First-principles data

[GW (G₀W₀@PBE)] wurtzite AlN (P63mc), on the lattice of GaN: calculated smallest direct gap = 5.061 eV; vs measured: unstrained AlN (hexagonal, P63mc): band gap 5.9 eV (293 K)
[DFT-PBE] Mg3ZnSe4 (Pm-3m, #221) (remark: doubtful): density of states within about 0.2 eV of the Fermi level = 0.053 states/eV per atom